Simulation summary

crystal & space group & case & functional & remark & result \\
\hline
Ru & P63/mmc & C-S pair (interstitial C and S on Ru's site), 96-site supercell, 4.73 Å apart, sharing no host neighbours, C beside 6 Ru & PBEsol on rescaled r2SCAN geometries & not checked against measurements; the interaction reaches far, so further shells and periodic images may matter & E_b (positive if bound) 0.184 eV \\
bare (10-10) surface of AlN & - & ordered monolayer of the phosphonic acid C11H25O4P (R-PO(OH)2 → RPO3H* + H*, R = 11-hydroxyundecyl, H* on a surface anion) & rev-vdW-DF2 & this kind of calculation missed its lab check; at one density or more, protons moved, so the layer isn't quite the equation's product; at one density or more, the molecules pull a cation off the surface, and may etch it & most favourable monolayer density in terms of energy per molecule (of 2.59, 3.24 and 4.32) 3.24 molecules/nm² \\